Computed values

With DFT (r2SCAN), we obtain for BBaNaO₃ (C2/m, no. 12) a static dielectric constant of 10.

Calculations on MgSc2VO6 (P1) with r²SCAN+U and HSE06 yield a static dielectric constant of 19.

Calculations on Dy₃NS₃ (Pnma, no. 62) with DFT (r2SCAN) yield a static dielectric constant of 18.

Calculations on CuFeLa₂O₆ (R3̄, no. 148) with r²SCAN+U and HSE06 yield a static dielectric constant of 32.

Calculations on Li5TaO5 (C2/c) with DFT (r2SCAN) yield a static dielectric constant of 10.

Calculations on orthorhombic CrVO4 (Cmcm) with r²SCAN+U and HSE06 yield a static dielectric constant of 9.

With r²SCAN and r²SCAN+rVV10, we obtain for I₂O₂Pb₃ (Pnma, no. 62) a static dielectric constant of 18.

With r²SCAN and r²SCAN+rVV10, we obtain for BS₄SbSn (P2₁, no. 4) a static dielectric constant of 24.

Calculations on FeMn₃O₁₆P₄ (Pm, no. 6) with r²SCAN+U and HSE06 yield a static dielectric constant of 9.

With r²SCAN and r²SCAN+rVV10, we obtain for thallium fluoride (P4/nmm, no. 129) a static dielectric constant of 26.

With r²SCAN and r²SCAN+rVV10, we obtain for Mo2TeSe3 (P-6m2) a static dielectric constant of 15.

Calculations on Cu2Ta4O11 (C2/c) with DFT (r2SCAN) yield a static dielectric constant of 63.